| Compound | Space group | Theory | Remark | Formation energy per atom [eV atom⁻¹] | experiment |
|---|---|---|---|---|---|
| WAl2 | #63 | TM | doubtful: it includes the strain energy of another functional's geometry | -0.10 | - |
| Ru10SiGe | C2/m | OFR2 | doubtful: it includes the strain energy of another functional's geometry | 0.06 | - |
| TaNbWMo | #139 | LDA | doubtful: it includes the strain energy of another functional's geometry | -0.10 | - |
| Ga4AlN2P3 | #160 | r2SCAN+SOC | - | -0.38 | - |
| InAt3 | #12 | rVV10 | - | -0.51 | - |
| TeSe2 | #166 | RPA@r2SCAN | - | 0.07 | - |
| NbNi | P4/mmm | RPA@r2SCAN | - | -0.11 | NbNi (phase not stated): formation enthalpy -45.2 kJ/mol, or -0.234 eV/atom |
| Ba2SbZnN | #123 | PBEsol | - | -0.33 | - |
| CdSnGeZnO4 | Pm | PBEsol | - | -1.20 | - |
| Zn2TaN3 | #36 | GAM | doubtful: it includes the strain energy of another functional's geometry | -0.12 | - |
| MgCdH2O2F2 | #6 | PBEsol | - | -1.99 | - |
| VAl2F4 | #139 | PBEsol | - | -2.09 | - |